Computed values

α-cristobalite SiO2(101) with 2.4 OSiMe3 and 2.4 OH per nm², band of the antisymmetric C-H stretch of CH3 bonded to Si (24 modes per cell), 1.6 nm² cell; GGA-PBEsol (remark: such values missed their lab check in r2SCAN+rVV10; one of several forms of this termination); harmonic wavenumber (intensity-weighted mean): 3041 cm-1
hydroxyl-terminated monoclinic HfO2(-111) with 2.3 terminal and 2.3 bridged OH per nm², band of the bend of OH bonded to two Hf (the lower in wavenumber of 2 such; 3 modes per cell), cell area 1.3 nm²; r2SCAN+rVV10 (remark: such values missed their lab check in r2SCAN+rVV10); harmonic wavenumber (intensity-weighted mean): 944 cm-1; harmonic wavenumber with D in place of H: 689 cm-1
(001)-oriented silicon (2×1 surface, bare apart from the active site), band of the Ge-H stretch of GeH bonded to three Si (one mode per cell) at the reacting site before the step Cl* + H* → HCl(g) (at neighbouring atoms of two dimers in one row (Si-Cl and Ge-H)), cell area 2.4 nm²; GGA-PBEsol; harmonic wavenumber: 2034 cm-1
adsorbate-free α-Al2O3(0001), band of the C-H stretch of CH3 bonded to Si (one mode per cell) at the reacting site after the step SiMe3(NMe2) → SiMe3* + NMe2*, cell area 1.4 nm²; rev-vdW-DF2 (remark: such values missed their lab check in r2SCAN+rVV10; the product may have lower forms); harmonic wavenumber: 3019 cm-1
β-phase Si3N4 (0001) surface with areal densities of 6.0 NH2/nm² and 6.0 NH/nm², band of the bend of NH bonded to Mo and N (the lower in wavenumber of 2 such; one mode per cell) at the reacting site after the step N-MoF5* + N2H4 → N-MoF4(NHNH2)* + HF (earlier: MoF6 binds at N-H and loses F as HF; one surface proton had also moved), cell area 1.5 nm²; GGA-PBEsol (remark: such values missed their lab check in r2SCAN+rVV10; the product may have lower forms; less sure, as it couples to atoms that were held); harmonic wavenumber: 678 cm-1
zinc-blende SiGe [F-43m], vacancy of Si next to interstitial H, an ordered alloy, charge +1, C3v symmetry, local vibrational mode: the highest of 2, mainly a stretch of Ge-H; RPBE at r2SCAN's lattice (remark: the cell may be too small); harmonic wavenumber (64-site cell, one k-point): 1945 cm-1